Simulation summary

RPBE at r2SCAN's lattice predicts that a N–Zn defect pair (N_P–Zn_Ga) in gallium phosphide (GaP) (C3v-symmetric defect, net charge -1) has a N–Ga separation averaged over 3 neighbours of the defect's nitrogen atom (64-site supercell, single-k-point sampling) of 2.023 angstrom.
HSE06 ΔSCF on r2SCAN+rVV10 geometries predicts that a Cl atom (in Cl5W; bonded to W, and to Zr of the surface; one of 2 alike) of reacted WCl6 (split into Cl5W (on O and Zr) and Cl (on Zr)) on bare monoclinic ZrO2(-111) (coverage 0.75 per nm²) (remark: its lab check passed, but had no case like this; other products may be lower; less sure, as electrons probably drifted into a level that the hole pulls down) has a Cl 2p3/2 core ionization energy (relative to the vacuum level of the surface with no adsorbate, calibrated using one experimental peak) of 204.52 eV.
r2SCAN+rVV10 gives the ligand transfer F* + HI → I* + HF, which hands I to a top Si atom (originally bonded to 3 O and 1 F) on a-SiO2 with 4.1 F/nm² (1.45 nm² supercell) (remark: one patch of a glass that a learned potential made; the surface is metastable, as it has a lower form) a zero-point correction to the activation barrier from the adsorbed state of 0.00 eV, a difference in zero-point vibrational energy between the transition state and the separated reactants of 0.03 eV, a ΔZPE of adsorption before reaction of 0.03 eV and a ZPVE correction to ΔE_rxn (separated products relative to separated reactants) of 0.04 eV.
ωB97M-V//r2SCAN+rVV10 predicts that the reaction Ni(en)* + 2 Cl* → NiCl2(en)(g) (en = ethylenediamine) at the added Ni atom (originally bonded to 4 Cl) on NiCl2(10-14) + 1 NiCl2 unit (1.44 nm² supercell) (remark: not checked against measurements) has an energy required for desorption of the etch product of 2.09 eV.
RPBE//r2SCAN+rVV10 gives the reaction O-H* + SiH2(NEt2)2 → O-SiH2(NEt2)* + HNEt2 (first ligand exchange) on hydroxylated monoclinic HfO2(-111) with 2.3 terminal and 2.3 bridging OH/nm² (1.31 nm² supercell) (remark: r2SCAN+rVV10 missed its lab check on barriers; a barrierless path may exist; a higher saddle may lie on the way; a lower path may exist; the path ends above the lowest product, and the step's own rise may be far lower; the reference surface relaxed to a lower form) an energetic span δE, max(Ej − Ei) with state j after state i, desorption included of 1.25 eV.
hybrid DFT (HSE06) predicts that a Fe interstitial defect (Fe_i) in PZT 50/50 (Pb2ZrTiO6) in R3m (remark: a lower state may be missing; less sure for a partly filled d or f shell; the host's gap is unsure; this method missed its lab check) has an ε(4+/3+) − Ev of 1.14 eV, an Ec − ε(4+/3+) of 2.78 eV, an ε(3+/2+) − Ev of 1.80 eV and an Ec − ε(3+/2+) of 2.12 eV.
RPBE ΔSCF on r2SCAN+rVV10 geometries gives a C atom (bonded to 3 H and N; one of 6 alike) of intact adsorbed Sb(NMe2)3 on clean (111) surface of copper (1.14 nm⁻² coverage) (remark: not checked against measurements) a core-level C 1s binding-energy shift (relative to C bonded to 3 H and N in gaseous Sb(NMe2)3, after adding the adsorbate-free surface's work function) of -1.26 eV.
DFT (r2SCAN) predicts that the 105 O atoms in amorphous oxide with a metal composition of In:Ga:Zn = 10:1:1 (undefected host, quenched structure no. 7) (remark: such values missed their lab check; a learned potential made the glass) has a site-averaged absolute value of C_Q for ¹⁷O (all O sites) of 3.12 MHz, a mean absolute ¹⁷O quadrupolar coupling constant C_Q over the 42 sites coordinated by 3 metal atoms of 4.36 MHz and a mean absolute ¹⁷O quadrupolar coupling constant C_Q over the 62 sites coordinated by 4 metal atoms of 2.32 MHz.
DFT (r2SCAN) gives a N–vacancy defect pair (N_O–V_O) in beta-gallium oxide in C2/m (4-fold Ga-coordinated O site (mean distance 2.01 Å) and 3-fold Ga-coordinated O site (mean distance 1.87 Å), total magnetic moment 1 μB for q = +2 and 0 μB for q = +1, metastable configuration for q = +1) (remark: such barriers missed their lab check, and real ones can be far lower) a classical electron capture barrier at charge +2 from the configuration coordinate diagram of 0.08 eV and a Marcus electron-capture barrier, q = +2 of 0.07 eV.
HSE06 on r2SCAN geometries gives a Zn atom (bonded to 4 O; 1.85 Å from the defect) at an O vacancy (charge 0; the missing O was bonded to 1 Ga and 3 Zn; nearest metals Ga at 1.4 Å, Zn at 1.7 Å, Zn at 1.8 Å, Zn at 2.5 Å and Zn at 3.5 Å) in amorphous oxide with a metal composition of In:Ga:Zn = 1:3:6 (remark: such values missed their lab check; a learned potential made the glass) a zinc-67 quadrupolar coupling C_Q of 23.3 MHz.
DFT (r2SCAN) predicts that an In atom (with a share of the trapped electrons; neighbours O at 2.11, 2.13 and 2.13 Å; nearest metal Ga at 2.63 Å; 1.46 Å from the defect) at an O vacancy (charge 0; the missing O was bonded to 2 In and 1 Ga; nearest metals In at 1.5 Å, Ga at 1.7 Å, Zn at 2.5 Å, In at 2.7 Å and Ga at 3.0 Å) in low-density non-crystalline InGaZnO4 (mass density 4.75 g/cm³) (remark: a learned potential made the glass; includes a lasting rearrangement of the glass) has an additional s electron count in the atom's sphere compared with its defect-free value of 0.15.
DFT (r2SCAN) gives Pt at the coincidence interface of Rh(111) with O-terminated α-quartz SiO2(0001) (substituting for Rh 3.1 Å from the interface plane, one solute atom per 0.81 nm², matched at 13:4 surface cells, rotated by 13.9°, SiO2 strained by -1.5% and -1.5%) (remark: not checked against measurements; an idealized interface, with no sites tried inside the SiO2) a dopant or impurity segregation energy, bulk Rh substitutional site as zero (negative if trapped) of 0.02 eV.
ωB97X-D3(BJ) gives gaseous Mo(CO)4(py)⁻ (doublet, anion of: tetracarbonyl(pyridine)molybdenum) a minimum Mo–C distance between central atom and ligand of 1.920 angstrom, a maximum centre-to-ligand Mo–C distance of 2.022 angstrom, a Mo–N separation of 2.272 angstrom, a smallest ∠(C–Mo–C) of 89 °, a θ_max(C–Mo–C) of 170 ° and a smallest ∠(C–Mo–N) of 90 °.
G0W0@ωB97X-D3(BJ)//ωB97X-D3(BJ) gives gaseous GeCl3(dmae) (name: trichloro(2-dimethylaminoethoxy)germane) a binding energy of occupied level 13, counted from the highest, with levels of like energy grouped of 15.2 eV, a binding energy of occupied level 14, counted from the highest, with levels of like energy grouped of 16.2 eV, a binding energy of occupied level 15, counted from the highest, with levels of like energy grouped of 16.6 eV, a binding energy of occupied level 16, counted from the highest, with levels of like energy grouped of 17.5 eV and a binding energy of occupied level 17, counted from the highest, with levels of like energy grouped of 18.2 eV.
HSE06-D3(BJ)//r2SCAN+rVV10 with a CCSD(T) cluster correction gives the etch step H2O2(g) → H2O (near the surface, with no covalent bond to it) + O (on the site's own Si and its neighbour Si), with the surface's Si-Si parted (the first reaction of H2O2 near the Si-Si back bond of (*Si)(*SiH)2SiF) on (110) surface of silicon with every outermost atom terminated by a single hydrogen atom (cell area 1.25 nm²) (remark: not checked against measurements) an adsorption energy E_ads before reaction (negative = exothermic) of -0.25 eV and an E_rxn (product minus isolated reactants) of -5.26 eV.
HSE06 on r2SCAN geometries gives an O atom (bonded to 2 Ga and 1 Zn; 2.98 Å from the defect) at an O vacancy (charge 0; the missing O was bonded to 1 Ga and 2 Zn; nearest metals Ga at 1.5 Å, Zn at 1.6 Å, Zn at 1.8 Å, Zn at 2.9 Å and Zn at 3.8 Å) in gallium zinc oxide (amorphous, 1 Ga per 1 Zn) (remark: such values missed their lab check; a learned potential made the glass) an oxygen-17 quadrupolar coupling C_Q of 5.34 MHz.
RPBE//rev-vdW-DF2 predicts that the reaction HI* → H* + I* on Ru(0001) precovered with 0.6 cymene per nm² (1.59 nm² cell, cymene: p-cymene) (remark: the path may rise further; any barrier to entering the layer is left out; only an estimate, as no saddle converged) has an Ea,app (from the gas-phase reactant) of 0.03 eV.
HSE06 on r2SCAN geometries predicts that an O atom (bonded to 2 Ga and 1 Zn; 1.80 Å from the defect) at interstitial H (charge +1; as a hydroxyl; nearest metals Ga at 2.4 Å, Zn at 2.5 Å, Ga at 2.6 Å, Ga at 3.0 Å and Ga at 3.1 Å) in gallium zinc oxide (amorphous, 2 Ga per 1 Zn) (remark: such values missed their lab check; a learned potential made the glass) has an oxygen-17 quadrupolar coupling C_Q of 4.28 MHz.
PBEsol on HSE06 geometries gives an Al–N defect pair (Al_Ge–N_O) in alpha-quartz germanium dioxide (+1 charge state, S = 1/2, symmetry close to C1) a total spin population on the Al atoms of 0.00 electrons, a total spin population on the Ge atoms of 0.02 electrons, a total spin population on the N atoms of 0.61 electrons and a total spin population on the O atoms of 0.37 electrons.
binary-encounter-Bethe (BEB) theory on G0W0 levels//ωB97X-D3(BJ) gives gaseous SiO (name: silicon monoxide) (remark: this method missed its lab check) a maximum total electron-impact ionization cross section of 4.75 Å².
RPBE//r2SCAN+rVV10 gives the reaction SbH3(g) → SbH2* + H* (dissociative adsorption; SbH2 goes to the Ge atom and H to the Sn atom) at the two atoms of one dimer (bare Ge and bare Sn) on clean Ge(001)-(2×1) (2.56 nm² supercell) (remark: not checked against measurements) an E_ads before reaction (negative = bound) of -0.20 eV and an energy change on going from the separated reactants to the product of -0.79 eV.
DD-PBE0 on HSE06 geometries gives an Y–vacancy defect pair (Y_Hf–V_O) in HZO (HfZrO4) in Pc (polar orthorhombic phase, Hf and Zr in alternate (001) planes, charge 0, spin 1/2, on the O site with 2 Hf and 1 Zr at a mean 2.11 Å, about C1 symmetry, nucleus: Zr with 7 O at 2.04 to 2.28 Å, 3.54 Å from the atom with the most spin) (remark: the isotropic part lacks core polarization) a b(⁹¹Zr) (axial hf coupling, A∥ = a + 2b) of -0.61 MHz.
r2SCAN-D4//ωB97X-D3(BJ) gives the gas-phase dissociative electron attachment e⁻ + PdCpH → PdCp⁻ (rearranged) + H (remark: not checked against measurements) a thermochemical onset at 0 K of 1.27 eV.
harmonic transition-state theory on r2SCAN+rVV10//rev-vdW-DF2 predicts that the reaction RuH2(PF3)4* → RuH(PF3)4* + H* on Al-terminated RuAl(100) precovered with 14.9 Al per nm² (1.61 nm² cell) (remark: the same calculation in rev-vdW-DF2 missed its lab check on clean surfaces' barriers; the layer is metastable; may be too fast, as any rise to the separated fragments isn't counted) has a base-10 logarithm of the forward reaction rate constant in s⁻¹ at 200 °C of 12.2, a base-10 logarithm of the forward reaction rate constant in s⁻¹ at 300 °C of 12.4, a base-10 logarithm of the forward reaction rate constant in s⁻¹ at 400 °C of 12.6 and a common logarithm of the reaction probability per molecule striking the surface from the gas at 300 °C of -0.3.
r2SCAN on a learned potential's geometries gives an extra O atom in amorphous Ti42Si8N50 (mean over cells) (remark: a learned potential made the glass; too high, as those sites weren't relaxed in DFT) a median site-energy offset above the most stable site, excluding it of 4.07 eV.
RPBE//rev-vdW-DF2 gives the SiH2I2* → SiH2I* + I* elementary reaction on Si-terminated NiSi2 ((111) facet) with an I precoverage of 6.1 per nm² (supercell area of 1.15 nm²) a reverse activation energy relative to the separately adsorbed products of 0.43 eV and an Ea,app (from the gas-phase reactant) of 1.88 eV.
DFT (r2SCAN) gives P on In's site next to S on P's site in zinc-blende InP in F-43m (charge +1, C3v symmetry) (remark: further local modes may be missing) an average distance between the defect P atom and 3 neighboring P atoms (64-site supercell, single k-point) of 2.270 angstrom, a S–In separation averaged over 3 neighbours of the defect's sulfur atom (64-site supercell, single-k-point sampling) of 2.519 angstrom and a net spin magnetic moment of 0 μ_B.
HSE06 on r2SCAN geometries predicts that an In atom (bonded to 5 O; to 6 O without the defect; 2.97 Å from the defect) at interstitial H (charge +1; as a hydroxyl; nearest metals In at 2.4 Å, In at 2.4 Å, In at 3.0 Å, Ga at 3.1 Å and Ga at 3.1 Å) in indium gallium oxide (amorphous, 2 In per 1 Ga) (remark: such values missed their lab check, which had only other elements; a learned potential made the glass; the sign means little, as η is near 1) has a ¹¹⁵In C_Q of -366 MHz.
PBE0-D3(BJ) on r2SCAN+rVV10 geometries predicts that one Ar atom in Hf2Si2O5N2 glass (remark: not checked against measurements; a learned potential made the glass; in some cells what the saddle joins is unconfirmed, or the top is approximate, as no saddle converged, or the energy may include a settling of the glass) has a median Ea for diffusion (highest transition state on the easiest route through the glass vs. the most stable site, n = 5 cells) of 3.29 eV.
LAK on r2SCAN geometries gives an O atom (bonded to 1 In and 1 Ga; to 1 In and 2 Ga without the defect; 3.29 Å from the defect) at an O vacancy holding one H (charge +1; as H on metal; the missing O was bonded to 2 In and 1 Ga; nearest metals Ga at 1.7 Å, In at 2.2 Å, In at 2.3 Å, In at 3.6 Å and In at 3.7 Å) in indium gallium oxide (amorphous, 1 In per 1 Ga) (remark: such values missed their lab check; a learned potential made the glass) an oxygen-17 quadrupolar coupling C_Q of 5.52 MHz.
CCSD(T)//ωB97X-D3(BJ) predicts that the gas-phase ion-pair formation e⁻ + SbH2(SMe) → SbH2⁻ + SMe⁺ (rearranged) + e⁻ (remark: not checked against measurements) has a thermochemical onset at 0 K of 8.88 eV.
DFT (r2SCAN) predicts that a N–N defect pair (N_O–N_O) in theta-alumina (charge state +2, 3-coordinated O site, Ci site symmetry) has a N–N bond length at the defect of 1.265 angstrom and a net spin magnetic moment of 0 μ_B.